Computed values

one Nb atom on a free-standing 1H-WS2 monolayer with an S tetravacancy, two adjacent sites vacant in both the top and bottom faces / rev-vdW-DF2 on r²SCAN+rVV10 geometries (remark: the same calculation in r2SCAN+rVV10 missed its lab check) / binding strength at the deepest site, measured from the isolated atom (positive if bound) 6.24 eV / saddle-point energy for permeation relative to the free atom -3.53 eV / ΔE at the most stable site, relative to an adatom on the defect-free sheet -3.82 eV / transition-state energy for passing through the sheet, relative to an adatom on the pristine sheet -1.11 eV